Computed values

| Formula | Symmetry | Case | Theory | Remark | Result |
|---|---|---|---|---|---|
| Fe7 Mn1 | Fm-3m, cubic | on the lattice of MnNi7 | r2SCAN | - | density of electronic states g(E) within roughly 0.2 eV on either side of the Fermi level 0.740 states/eV per atom; spin polarisation of the electronic states near the Fermi level -62.57 %; highest spin moment of any atom 3.194 μB |
| Cd1 Pt2 Zn1 | Pmmm, orthorhombic | - | PBEsol | - | density of electronic states g(E) within roughly 0.2 eV on either side of the Fermi level 0.226 states/eV per atom; ⟨vF⟩ 10.22 10⁵ m/s; modulus of rigidity (Hill average) 55.74 GPa; VRH-averaged elastic modulus E 151.7 GPa; isotropically averaged Drude plasma energy 6.903 eV; direction-averaged ρλ 11.78 10⁻¹⁶ Ω m² |
| Ca2 S3 Y1 | P-3m1, trigonal | +3% uniaxial strain along [0001] | PBEsol | - | density of electronic states g(E) within roughly 0.2 eV on either side of the Fermi level 0.212 states/eV per atom; strain energy 5.694 meV/atom; stress along the uniaxial loading direction (positive for tension) 2.888 GPa |
| Bi1 S2 Ti1 | P-6m2, hexagonal | - | HSE06 | - | density of electronic states g(E) within roughly 0.2 eV on either side of the Fermi level 0.149 states/eV per atom; spin polarisation of the electronic states near the Fermi level 9.27 %; highest spin moment of any atom 0.702 μB |
| Au3 Bi1 In1 Sn1 | R3, rhombohedral | +5.4% shear strain between [11-20] and [1-100] | HISS+SOC | - | density of electronic states g(E) within roughly 0.2 eV on either side of the Fermi level 0.300 states/eV per atom; strain energy 1.740 meV/atom; τ_shear 0.457 GPa |
| TiTa2Sb | Ama2 | - | revTPSS | doubtful: the average over energy may be far from the value at the Fermi level itself, and can even change the other way | density of electronic states g(E) within roughly 0.2 eV on either side of the Fermi level 1.048 states/eV per atom |
| Ir1 Zr1 | Cmcm, orthorhombic | - | r²SCAN+SOC | - | density of electronic states g(E) within roughly 0.2 eV on either side of the Fermi level 0.692 states/eV per atom |
| Ga1 Li2 Pt1 | F-43m, cubic | - | HISS | - | density of electronic states g(E) within roughly 0.2 eV on either side of the Fermi level 0.278 states/eV per atom; ⟨vF⟩ 10.76 10⁵ m/s |
| B2 Ca1 Ir2 | Fddd, orthorhombic | on the lattice of SrIr2B2 | r2SCAN | - | density of electronic states g(E) within roughly 0.2 eV on either side of the Fermi level 0.156 states/eV per atom |
| Br1 Hg2 I1 | P4_2cm, tetragonal | on the lattice of Au2BrI | LDA | - | density of electronic states g(E) within roughly 0.2 eV on either side of the Fermi level 0.927 states/eV per atom |
| Ta5 V1 | Cmmm, orthorhombic | +1.5% biaxial strain in the (010) plane | WC | - | density of electronic states g(E) within roughly 0.2 eV on either side of the Fermi level 1.502 states/eV per atom |
| Al1 Cu1 Ga1 | F-43m, cubic | - | mBEEF | - | density of electronic states g(E) within roughly 0.2 eV on either side of the Fermi level 0.272 states/eV per atom; ⟨vF⟩ 12.14 10⁵ m/s |
| Zr2S3Te | P3m1 | - | rVV10 | - | density of electronic states g(E) within roughly 0.2 eV on either side of the Fermi level 0.270 states/eV per atom; modulus of rigidity (Hill average) 17.24 GPa; VRH-averaged elastic modulus E 44.37 GPa; second-order elastic constant C11 103.0 GPa; second-order elastic constant C12 25.21 GPa; second-order elastic constant C13 13.89 GPa |
| Ge1 Mn5 | Cmmm, orthorhombic | - | optB86b-vdW | - | density of electronic states g(E) within roughly 0.2 eV on either side of the Fermi level 1.121 states/eV per atom; spin polarisation of the electronic states near the Fermi level 9.24 %; highest spin moment of any atom 2.442 μB |
| Au1 Mg1 Zr2 | P4mm, tetragonal | on the lattice of MgZr2Rh | HSE12s | - | density of electronic states g(E) within roughly 0.2 eV on either side of the Fermi level 0.352 states/eV per atom; ⟨vF⟩ 4.940 10⁵ m/s |
| Bi1 Ni1 Te1 | Pmn2_1, orthorhombic | - | r²SCAN+rVV10 | - | density of electronic states g(E) within roughly 0.2 eV on either side of the Fermi level 0.580 states/eV per atom |